Formula & Symmetry & Case & Theory & Result \\
\hline
V2Ni13 & P-1 & (001) surface, 12.3 Å film & DFT-PBEsol & density of states within about 0.2 eV of the Fermi level 1.392 states/eV per atom \\
orthorhombic MoVS$_{3}$Se & Pmm2 & point defect $\mathrm{P_{S}}$ (site 2 of 3), 1 of 12 replaced & optB88-vdW & density of states within about 0.4 eV of the Fermi level 0.450 states/eV per atom \\